amorphous Si2N2O with 1.7 NH2, 3.4 OH and 3.4 NH per nm², methylsilane adsorbed, 1.18 nm² cell, gas at 10 Pa / transition-state theory on r2SCAN+rVV10 (remark: not checked against measurements; one patch of a glass that a learned potential made; the slab has a lower form) / log10 of the equilibrium fractional coverage by the intact molecule at 250 °C, ignoring reactions -7.8
F adatom layer on the (111) face of rhodium, A = 1.01 nm² / optB88-vdW//rev-vdW-DF2 / average formation energy per adsorbate with respect to F<sub>2</sub> gas, 13.9 adsorbates/nm² -2.22 eV / average formation energy per adsorbate with respect to F<sub>2</sub> gas, 15.9 adsorbates/nm² -2.08 eV
clean α-Al<sub>2</sub>O<sub>3</sub>(0001), C atom (in C5H7O2; bonded to 3 H and C; one of 2 alike) of reacted acetylacetone (enol) (split into C5H7O2 (on Al) and H (on O)), θ = 0.73 nm⁻² / r2SCAN ΔSCF on r2SCAN+rVV10 geometries (remark: not checked against measurements; other products may be lower) / carbon 1s core-electron binding energy shift (ΔCEBE) relative to the C site bonded to 3 H and one C in gaseous H(acac), 1.50 Å from its non-hydrogen neighbor -0.52 eV / initial-state part of the C 1s shift (relative to C bonded to 3 H and C in gaseous Hacac, 1.50 Å from its heavy neighbour) 0.40 eV / final-state (screening) part of the C 1s shift (relative to C bonded to 3 H and C in gaseous Hacac, 1.50 Å from its heavy neighbour) -0.92 eV
the reaction Al(N(CH3)2)F* → Al(N(CH3)2)* + F* on Al/Co-terminated CoAl(110) / RPBE//rev-vdW-DF2 (remark: this method puts whole depositions too far uphill) / ΔE of reaction with adsorbates at infinite separation 0.65 eV
amorphous-phase In<sub>2</sub>O<sub>3</sub>, O atom (bonded to 3 In at 2.04 to 2.14 Å), quenched structure 3, no defects / r2SCAN with semicore states (remark: such values missed their lab check; a learned potential made the glass) / ¹⁷O QCC (C_Q) 5.05 MHz
wurtzite AlN with Gd on 16.7% of the cation sites, (0001) film at -1% biaxial strain, one quasi-random Al40Gd8N48 cell / r2SCAN+rVV10 / density 4.578 g/cm³ / effective polar-mode frequency perpendicular to the c-axis 599 1/cm / ω<sub>eff</sub>,∥ of the polar phonons (∥ c) 532 1/cm
dehydrated amorphous SiO<sub>2</sub> with strained, exposed Si sites and 1.4 free OH/nm², O atom (bonded to C, and to Si of the surface) of intact adsorbed acetylacetone (enol), θ = 0.69 nm⁻² / r2SCAN ΔSCF on r2SCAN+rVV10 geometries (remark: its lab check passed, but had no case like this; one small patch, and a learned potential made the glass; the surface is metastable, as it has a lower form; at best metastable, as a reacted form is lower) / O 1s core ionization energy (relative to the vacuum level of the surface with no adsorbate, calibrated using one experimental peak) 538.81 eV / O 1s BE shift from the substrate signal 0.64 eV / initial-state component of the O 1s binding energy shift with respect to the substrate line 0.93 eV / final-state (screening) contribution to the O 1s binding energy shift from the substrate line -0.29 eV
mono-Cl-terminated Si(100)-(2×1) (one Cl bonded to each dimer atom), etch step (*Si)2(*SiCl)Si• + IF5(g) → (*Si)2(*SiCl)SiF + IF4(g) (the dangling bond taking F from IF5), cell area 1.18 nm² / RPBE//r2SCAN+rVV10 (remark: r2SCAN+rVV10 missed its lab check on barriers; its electronic state is in doubt; semilocal DFT tends to lower or remove radicals' barriers) / activation energy of the reverse reaction, measured from the adsorbed products 2.04 eV / overall barrier including desorption (largest rise from any state to a later one) 0.21 eV
clean (111) facet of Cu, (cyclopentadienyl)tris(dimethylamido)hafnium adsorbed on a full inhibitor layer of 3-hexyne (bound by hexyne → C6H9* + ½ H2; 2.7 per nm²), less one molecule per cell,, supercell area of 1.48 nm² / optB88-vdW//r2SCAN+rVV10 (remark: not checked against measurements) / molecular E<sub>ads</sub>, negative for exothermic adsorption -1.18 eV
CH3CHO adsorbed on Si-terminated IrSi(011) (axes b < a < c) / rev-vdW-DF2 / shortest C–Ir bond length between adsorbate and surface 2.18 Å / shortest C–Si bond length between adsorbate and surface 2.38 Å / shortest O–Si bond length between adsorbate and surface 1.67 Å / longest C-H bond length in the adsorbate 1.11 Å / intramolecular C–C bond length of the adsorbed species 1.51 Å / carbon–oxygen bond length in the adsorbate 1.45 Å
Ruddlesden-Popper Sr<sub>3</sub>Ti<sub>2</sub>O<sub>7</sub> supercell (2 f.u.) in which Hf replaces 2 of the Ti atoms, lowest arrangement found, stress-free, space group Cc, the ideal Ruddlesden-Popper cell's axes a ≤ b / GGA-PBEsol (remark: the same calculation in r2SCAN+rVV10 missed its lab check; the cell is polar, so this may be a frozen ferroelectric's response) / soft-mode frequency (E ∥ a) 157 1/cm / soft TO mode frequency for E ∥ b 157 1/cm / wavenumber of the soft transverse optical phonon polarised along c 210 1/cm / relative contribution of the soft mode to the lattice dielectric constant along a 0.15 / soft-mode fraction of the ionic dielectric constant along b 0.15 / soft-mode share of the c-axis lattice permittivity 0.17
the gas-phase dissociative ionization e⁻ + Pt(CO)3 → Pt(CO)2 + CO⁺ + 2 e⁻ / PBE0-D3(BJ)//ωB97X-D3(BJ) (remark: not checked against measurements) / thermodynamic threshold (T = 0 K) 15.08 eV
amorphous-phase InGaZnO<sub>4</sub>, O atom (bonded to 3 In and 1 Zn; 3.19 Å from the defect) at interstitial H (charge -1; as a hydroxyl; nearest metals Zn at 2.4 Å, Zn at 2.4 Å, Zn at 2.4 Å, Zn at 2.9 Å and Zn at 3.0 Å) / r²SCAN (remark: not checked against measurements; a learned potential made the glass; metals trap two of the electrons, and in HSE06 such forms are almost never as stable as charge +1; includes a lasting rearrangement of the glass; without the cell's charged background, about 0.2 eV higher per unit of positive charge; with the core hole its sign may differ) / ΔE<sub>B</sub>(O 1s, initial state) with respect to the pristine-film O average -0.03 eV / initial-state O 1s core-level binding energy shift relative to the same atom in the defect-free structure 0.14 eV
otherwise Cl-passivated Si(001)-2×1 surface, reaction Cl* + H* → HCl(g) (recombinative desorption) at the two atoms of one dimer (Si-Cl and Ge-H), surface supercell of 2.36 nm² / transition-state theory on ωB97M-V//r2SCAN+rVV10 with a CCSD(T) cluster correction (remark: r2SCAN+rVV10 missed its lab check on barriers; the products lie above the transition state) / common logarithm of the reaction rate constant over the barrier (s⁻¹) at T = 400 °C -3.4 / common logarithm of the reaction rate constant over the barrier (s⁻¹) at T = 600 °C 0.5 / common logarithm of the reaction rate constant over the barrier (s⁻¹) at T = 800 °C 2.9 / common logarithm of the reaction rate constant over the barrier (s⁻¹) at T = 1000 °C 4.5
gaseous C2HF3, name: trifluoroethylene / ωB97M-V without VV10//ωB97X-D3(BJ) / μ 1.28 D / static isotropic electronic polarizability α<sub>iso</sub> 4.32 Å^3
4H-silicon carbide, Al-for-C substitution, hexagonal C position in the 4H lattice, charge q = +1, 2 unpaired e⁻, free-carrier scattering omitted, defects at 1E20/cm3, directional avg. / PBEsol (partly with r2SCAN force constants) + T-matrix and Boltzmann transport (remark: the same calculation in r2SCAN missed its lab check on dopants that give free carriers; the defect's scattering is probably a little low; leaves out scattering by the defect's spin or reorientation; from a small supercell, whose images affect the defect strongly; sensitive to a small gap between the defect's levels) / lattice contribution to thermal conductivity at 300 K including boundary scattering with L<sub>b</sub> = 20 nm 21.3 W/(m K) / lattice contribution to thermal conductivity at 300 K including boundary scattering with L<sub>b</sub> = 100 nm 40.2 W/(m K) / lattice contribution to thermal conductivity at 300 K including boundary scattering with L<sub>b</sub> = 1000 nm 65.3 W/(m K)
gaseous CH, name: methylidyne / binary-encounter-Bethe (BEB) theory on Hartree-Fock orbitals with an ωB97M-V threshold (remark: not checked against measurements) / total ionisation cross section σ<sub>ion</sub> for 12 eV electrons 0.0819 Å² / total ionisation cross section σ<sub>ion</sub> for 15 eV electrons 0.462 Å² / total ionisation cross section σ<sub>ion</sub> for 20 eV electrons 1.03 Å² / total ionisation cross section σ<sub>ion</sub> for 30 eV electrons 1.81 Å² / total ionisation cross section σ<sub>ion</sub> for 50 eV electrons 2.43 Å² / total ionisation cross section σ<sub>ion</sub> for 70 eV electrons 2.53 Å²
Mo(110) + 7.2 F/nm² (adsorbed on the bare surface), cell area 0.84 nm² / r2SCAN+rVV10 (remark: this method missed its lab check on level shifts) / work function 4.90 eV / Δφ vs. the unmodified surface 0.24 eV
MgO (magnesium oxide) (Fm-3m, cubic), Al interstitial, N<sub>defect</sub> = 1e20 cm^-3, charge state +3, free-carrier scattering omitted / PBEsol (partly with r2SCAN force constants) + T-matrix and Boltzmann transport (remark: the same calculation in r2SCAN missed its lab check on dopants that give free carriers; the defect's scattering is probably a little low) / lattice contribution to thermal conductivity at 300 K including boundary scattering with L<sub>b</sub> = 20 nm 13.4 W/(m K) / lattice contribution to thermal conductivity at 300 K including boundary scattering with L<sub>b</sub> = 100 nm 18.8 W/(m K) / lattice contribution to thermal conductivity at 300 K including boundary scattering with L<sub>b</sub> = 1000 nm 23.9 W/(m K)
interstitial O in amorphous In-Ga-Zn-O with an In:Ga:Zn atomic ratio of 10:1:1, O_a–O_b peroxo species when q = 0, r(O_a–In) = 2.23, 2.25 Å, r(O_b–Zn) = 1.97 Å, r(O_b–In) = 2.26, 2.41 Å / HSE06 (relaxed in HSE06) (remark: a learned potential made the glass; not checked against measurements, and a related check on crystals missed; one site in one model) / effective electron correlation energy (U) -0.46 eV
Gd-substituted wurtzite GaN (16.7% cation-site substitution), (0001) thin film under -1% biaxial strain, one quasirandom Ga<sub>40</sub>Gd<sub>8</sub>N<sub>48</sub> supercell / GGA-PBEsol (remark: not checked against measurements) / basal-plane static dielectric constant at fixed strain 11.22 / static dielectric constant along c at fixed strain 13.01
formation of Ir(acac)* and acac* from Ir(acac)2* on Ir(211), acac: acetylacetonate / optB88-vdW//rev-vdW-DF2 (remark: this method puts whole depositions too far uphill) / ΔE of reaction with adsorbates at infinite separation -0.40 eV
polar orthorhombic (Pca21) Hf0.5Zr0.5O2 with Ca on 3.12% of the cation sites and compensating vacancies on 1.56% of the O sites, (001) film at +1% biaxial strain, one quasi-random Zr16Hf15CaO63 cell / r2SCAN+rVV10 / cell volume per cation 34.15 Å^3 / mean anion polar displacement (fluorite reference) 0.266 Å / (σ<sub>xx</sub> + σ<sub>yy</sub>)/2 with z along the plane normal, tensile positive 4.3 GPa
zero-bias junction of FE Hf<sub>0.5</sub>Zr<sub>0.5</sub>O<sub>2</sub>(111) (Pca2_1) with W-terminated WN(0001) on both sides, ferroelectric: ordered alloy, 6 cation layers, single domain, electrodes: NiAs-type WN strained to the ferroelectric, interfaces: abrupt, polarization reference: cubic fluorite / r2SCAN+rVV10 (remark: this method missed its lab check; includes any change in the interface's bonding) / change in electron Schottky barrier height on polarization reversal (P away from minus toward the electrode) -0.63 eV / change in electron barrier height on polarisation reversal (away from the electrode minus towards it, rescaled to a thick film) -0.49 eV / effective screening length of the electrodes -0.068 Å